[rev-vdW-DF2] SiHCl2/CoSi2(111) (Si termination, SiCl precoverage 5.4 nm⁻²), in-plane cell area 1.12 nm² (remark: this method missed its lab check on clean surfaces): formation energy relative to HCl(g), SiH4(g) and H2(g) = -2.22 eV, weakening of adsorption relative to the clean surface (positive if weaker) = 0.41 eV
[r²SCAN] one N atom replacing one O atom in amorphous In-Ga oxide (In:Ga atomic ratio 1:5), on a threefold O site with Ga neighbors at 1.83, 1.95 and 1.95 Å in the pristine host, Fermi energy at the conduction band edge, with respect to ½N2 and ½O2 (remark: a learned potential made the glass; not checked against measurements, and a related check on crystals missed; a single hole may be bound too weakly; one site in one model): defect formation energy, q = 0 = 4.50 eV